Simulation summary

Formula & Symmetry & Case & Method & Result \\
\hline
scheelite-type BaMoO₄(110) surface & I4₁/a, no. 88 & outermost layer O, subsurface O, from the bulk band edges & HSE06 & electron affinity 2.6 eV \\
BaTi₄O₉ & Pmmn, no. 59 & vacant titanium site, 4e position (0.25, 0.54, 0.69), grown under conditions most conducive to this defect & r²SCAN with HSE06 band edges & formation energy at the VBM for charge state +2 2.69 eV; formation energy at the VBM for charge state +1 3.20 eV; formation energy at the VBM for charge state 0 4.43 eV; formation energy at the VBM for charge state -1 6.27 eV; formation energy at the VBM for charge state -3 10.87 eV; formation energy at the VBM for charge state -4 12.48 eV \\